Calculated properties

TM gives SrCu3O4 (space group Cmmm) a DOS near E_F (about ±0.4 eV) of 0.369 states/eV per atom and a largest atomic spin magnetic moment of 0.000 μ_B.
TM predicts that GaAgAuY (space group #44) has a DOS near E_F (about ±0.4 eV) of 0.361 states/eV per atom.
vdW-DF3-opt1 predicts that W2Mo2Ge3Si5 (space group P4mm) has a DOS near E_F (about ±0.4 eV) of 0.179 states/eV per atom.
LDA predicts that Cu3SbS4 (space group #215) has a DOS near E_F (about ±0.4 eV) of 0.332 states/eV per atom.
HSE06 predicts that Hf2ZrTi3N6 (space group C2/m) (+1.6% uniaxial strain along [100], other dimensions held) has a DOS near E_F (about ±0.4 eV) of 0.320 states/eV per atom, an E_strained − E_unstrained of 3.975 meV/atom and a uniaxial normal stress (compression negative) of 7.349 GPa.
HSE06 predicts that MgLu3O (space group R-3m) (on the lattice of MgGd3O) has a DOS near E_F (about ±0.4 eV) of 0.592 states/eV per atom.
AM05 predicts that BaNi2Pb2O7 (space group I4/mmm) (remark: not the ground state) has a DOS near E_F (about ±0.4 eV) of 0.467 states/eV per atom, a degree of spin polarisation around E_F of -13.89 % and a largest atomic spin magnetic moment of 1.304 μ_B.
PBEsol predicts that GaN4 (space group #2) has a DOS near E_F (about ±0.4 eV) of 0.223 states/eV per atom.
HSE12 gives Rh3Y2Ge (space group #166) a DOS near E_F (about ±0.4 eV) of 0.374 states/eV per atom.
HSE06 gives Ba3Sr3Zn2 (space group Immm) a DOS near E_F (about ±0.4 eV) of 0.922 states/eV per atom, a G_H of 9.75 GPa, a Hill-averaged Young's modulus of 23.60 GPa, a highest Γ-point phonon frequency of the simulation cell of 103.6 cm^-1, an enthalpy of mixing ΔH_mix from the P4/mmm end members Sr3Zn and Ba3Zn of -2.220 meV/atom and a ν_VRH of 0.210.
WC gives ordered Mg2.5Cd0.5Pt2Au (space group #139) (under an applied pressure of 15 GPa) (remark: doubtful) a DOS near E_F (about ±0.4 eV) of 0.229 states/eV per atom.
PBEsol gives Al2Co2Ta (space group #69) a DOS near E_F (about ±0.4 eV) of 0.785 states/eV per atom, a degree of spin polarisation around E_F of -42.42 %, a highest Γ-point phonon frequency of the simulation cell of 357.0 cm^-1 and a largest atomic spin magnetic moment of 1.381 μ_B.
r²SCAN+rVV10 predicts that ordered Hf0.5Zr0.5MnFeP2 (space group #21) has a DOS near E_F (about ±0.4 eV) of 0.514 states/eV per atom and an enthalpy of mixing ΔH_mix from the I-4m2 end members ZrMnFeP2 and HfMnFeP2 of 0.734 meV/atom.
HSE06+D3(BJ) gives SnTiNb2S8 (space group #2) a DOS near E_F (about ±0.4 eV) of 0.342 states/eV per atom and a highest Γ-point phonon frequency of the simulation cell of 372.4 cm^-1.
optB88-vdW predicts that Ga6Ru2CaLi3 (space group #160) has a DOS near E_F (about ±0.4 eV) of 0.433 states/eV per atom.
LDA gives Cd2Y6Ga3Si (space group I4mm) a DOS near E_F (about ±0.4 eV) of 0.578 states/eV per atom.
LDA gives GaTi3C (space group #63) a DOS near E_F (about ±0.4 eV) of 0.718 states/eV per atom.
HSE06 gives Be3Fe (space group #123) (remark: not the ground state; doubtful: it relaxed to a cell whose proportions differ from the given one's by over 8%) a DOS near E_F (about ±0.4 eV) of 0.234 states/eV per atom and a largest atomic spin magnetic moment of 2.384 μ_B.
PBEsol gives Ba2SrLaO4 (space group C2/m) a DOS near E_F (about ±0.4 eV) of 0.225 states/eV per atom, a G_H of 48.93 GPa, a Hill-averaged Young's modulus of 125.1 GPa, a highest Γ-point phonon frequency of the simulation cell of 372.6 cm^-1, an enthalpy of mixing ΔH_mix from the C2/m end members Ba3LaO4 and Sr3LaO4 of -8.823 meV/atom and a ν_VRH of 0.278.
optB88-vdW predicts that Sn2MoHfS8 (space group #12) ((010)-plane biaxial strain: +1.5%) has a DOS near E_F (about ±0.4 eV) of 0.467 states/eV per atom, an E_strained − E_unstrained of 2.615 meV/atom and a mean in-plane stress σ_∥ (positive = tensile) of 1.214 GPa.
LDA predicts that niobium monoselenide (space group #187) has a DOS near E_F (about ±0.4 eV) of 0.707 states/eV per atom.
MS1 gives In2AlAs3 (space group #182) a DOS near E_F (about ±0.4 eV) of 0.381 states/eV per atom and an enthalpy of mixing ΔH_mix from the P63/mmc end members AlAs and InAs of 57.95 meV/atom.
PBEsol predicts that Al3In3AsN4Sb (space group #8) (remark: doubtful) has a DOS near E_F (about ±0.4 eV) of 0.210 states/eV per atom.
LDA predicts that ordered TiS0.5Se0.5Te (space group #156) (fixed Hf2SSeTe2 cell) has a DOS near E_F (about ±0.4 eV) of 0.696 states/eV per atom.
PBEsol gives ordered WTiGe1.5Si2.5 (space group #99) a DOS near E_F (about ±0.4 eV) of 0.345 states/eV per atom, a G_H of 136.1 GPa, a Hill-averaged Young's modulus of 323.9 GPa, a c11 of 389.9 GPa, a c12 of 30.98 GPa and a c13 of 93.00 GPa.
vdW-DF-C09 gives Ca4ZnCd3Si4 (space group Imm2) a DOS near E_F (about ±0.4 eV) of 0.229 states/eV per atom.
WC gives Zn5Ti (space group #10) a DOS near E_F (about ±0.4 eV) of 0.463 states/eV per atom.
LDA predicts that PdNbSi (space group #62) has a DOS near E_F (about ±0.4 eV) of 0.574 states/eV per atom.
HSE06 predicts that Hf2ZrC (space group C2/m) has a DOS near E_F (about ±0.4 eV) of 0.635 states/eV per atom, a highest Γ-point phonon frequency of the simulation cell of 604.4 cm^-1 and an enthalpy of mixing ΔH_mix from the Immm end members Zr3C and Hf3C of 14.66 meV/atom.
rVV10 predicts that TaMn2S6 (space group C2/m) has a DOS near E_F (about ±0.4 eV) of 0.418 states/eV per atom, a degree of spin polarisation around E_F of -65.04 %, a G_H of 26.42 GPa, a Hill-averaged Young's modulus of 65.77 GPa, a largest atomic spin magnetic moment of 2.532 μ_B and a ν_VRH of 0.245.
r²SCAN+SOC gives Mo3ZrTi4C4 (space group #160) a DOS near E_F (about ±0.4 eV) of 0.798 states/eV per atom.
PBEsol predicts that Cu3Au3Ti2ZrHf3 (space group #35) (under uniaxial strain of -1.2% in the [001] direction) has a DOS near E_F (about ±0.4 eV) of 0.550 states/eV per atom, an E_strained − E_unstrained of 0.998 meV/atom and a uniaxial normal stress (compression negative) of -1.527 GPa.